Simulation summary

When RbO$_{3}$Cl in R3m, #160 (keeping the RbO$_{3}$Br lattice) is calculated with DFT (PBE), the lowest optical phonon at the zone centre (negative if imaginary) is 57.60 cm⁻¹, the mean electronic relative permittivity is 2.287, the long-wavelength refractive index (mean over directions) is 1.512 and the birefringence (extraordinary less ordinary index) is -0.117. In experiments on unstrained RbO3Cl (R3m), the refractive index is 1.484 (at 589 nm, along c).
We ran MACE-MPA-0 (machine-learned potential) on Al$_{2}$Os$_{6}$C in P4/mmm, #123 and found that its lowest optical phonon at the zone centre (negative if imaginary) is -62.75 cm⁻¹.
When a two-dimensional structure of ScSbSe$_{2}$Te (+0.5% in-plane biaxial strain) is calculated with DFT-LDA, the lowest optical phonon at the zone centre (negative if imaginary) is 52.67 cm⁻¹.
We ran PET-OMat-S (machine-learned potential) on wurtzite zinc oxide and found that its lowest optical phonon at the zone centre (negative if imaginary) is 96.80 cm⁻¹.
When wurtzite SiGe (uniaxial strain ∥ [1$\bar{1}$00]: +2%) is calculated with r2SCAN meta-GGA, the lowest optical phonon at the zone centre (negative if imaginary) is 75.82 cm⁻¹.
We ran MACE-MPA-0 (machine-learned potential) on Al$_{2}$CuAg in Pmm2, #25 and found that its lowest optical phonon at the zone centre (negative if imaginary) is 91.90 cm⁻¹.
When AuPd$_{3}$Ag$_{3}$Sb in Pmmm, #47 is calculated with PET-OMAD-S (machine-learned potential), the lowest optical phonon at the zone centre (negative if imaginary) is 66.30 cm⁻¹.
When ZrHfY$_{2}$O$_{7}$ in Cm, #8 is calculated with MACE-MPA-0 (machine-learned potential), the lowest optical phonon at the zone centre (negative if imaginary) is 69.85 cm⁻¹.
When Li2AuP in P63/mmc (+2.4% biaxial strain in the (0001) plane, other dimensions held) is calculated with DFT (PBEsol), the lowest optical phonon at the zone centre (negative if imaginary) is 32.01 cm⁻¹.
We ran MACE-MPA-0+D3(BJ) (machine-learned potential) on InSbSe$_{3}$ in R3m, #160 ((0001) in-plane biaxial strain of -0.75%) and found that its lowest optical phonon at the zone centre (negative if imaginary) is 42.63 cm⁻¹.
We ran rev-vdW-DF2 on Ga$_{2}$TeSe in R3m, #160 and found that its lowest optical phonon at the zone centre (negative if imaginary) is 48.91 cm⁻¹.
When niobium arsenide (NbAs) in I4$_{1}$md, #109 (keeping the NbP lattice) is calculated with PET-OMAD-S (machine-learned potential), the lowest optical phonon at the zone centre (negative if imaginary) is 159.1 cm⁻¹.
We ran PBE+D3(BJ) on Ga4TeSeS2 in P3m1 (+0.8% biaxial strain in the (0001) plane) and found that its lowest optical phonon at the zone centre (negative if imaginary) is 21.43 cm⁻¹.
We ran MS2 on LiAgS in F-43m and found that its lowest optical phonon at the zone centre (negative if imaginary) is 147.2 cm⁻¹.
When alpha-zirconium in P6$_{3}$/mmc, #194 is calculated with CHGNet 0.3.0 (machine-learned potential), the lowest optical phonon at the zone centre (negative if imaginary) is 41.43 cm⁻¹.
We ran r2SCAN meta-GGA on ZnHgSSe in P3m1, #156 and found that its lowest optical phonon at the zone centre (negative if imaginary) is 14.73 cm⁻¹.